| Formula | Symmetry | Case | Theory | Result |
|---|---|---|---|---|
| Hf2ZrTaO8 | Amm2, #38 | neutral point defect Va_{O} (site 6 of 6), 24-atom supercell | GGA-PBEsol | mean outward NN displacement Δr around the defect -0.054 Å; maximum host-atom displacement 0.382 Å |
| Nb2CTe (100) surface | Imm2, #44 | 4.8 Å thick | GGA-PBEsol | calculated band gap E_g 0.00 eV |